Calculated properties

Within DFT (PBEsol), Cd2Cu2Ba2S5 [C2/m, no. 12] is found to have a ΔEf of -1.09 eV/atom. Within DFT (PBEsol), Gd2ScO2 [I4/mmm] is found to have a ΔEf of -2.13 eV/atom.